(100) surface of Si0.5Ge0.5 in the 2×1 reconstruction with one H at each end of every dimer, etch step (*Si)SiH3 + *Ge-H → *Si + *Ge + SiH4(g) (SiH4 leaving, with a neighbour's H; once the site has reacted with 2 H2), starting coordination of the Si site: 3 H at 1.48, 1.48, 1.49 Å + 1 Si at 2.35 Å, scissile bond 2.35 Å, A_cell = 1.22 nm² by RPBE//r2SCAN+rVV10 (remark: r2SCAN+rVV10 missed its lab check on barriers; may include the relief of strain in an etched pit; one random arrangement of the alloy) => Ea,rev (from adsorbed products) 0.73 eV
silanol-terminated SiO2(101) in the α-cristobalite structure, αOH = 4.9 OH/nm² (single silanols only), reaction O-Hf(NEt2)3* → O-HfH(NEt2)2* + EtN=CHMe (β-hydride elimination; following O-H* + Hf(NEt2)4 → O-Hf(NEt2)3* + HNEt2; the grafted Hf is bonded to one O and one OH of the surface), 1.63 nm² slab cell by rev-vdW-DF2//r2SCAN+rVV10 (remark: not checked against measurements; other bonds change too) => Ea,rev (from adsorbed products) 0.13 eV
Si(111) covered by 1 ML Cl (one per top Si atom), etch step Cl(g) → Cl (on the site's own Si), with the surface's Si-Si and Si-Si (the named bond) parted (the first reaction of Cl• near the Si-Si back bond of (*Si)2SiCl2; once the site has reacted with 1 Cl2), lateral cell area of 1.15 nm² by RPBE//r2SCAN+rVV10 (remark: r2SCAN+rVV10 missed its lab check on barriers; an adsorbed atom starts beneath the surface; another bond may react more easily; includes the strain of a crowded layer; its electronic state is in doubt; semilocal DFT tends to lower or remove radicals' barriers) => reverse reaction barrier 3.21 eV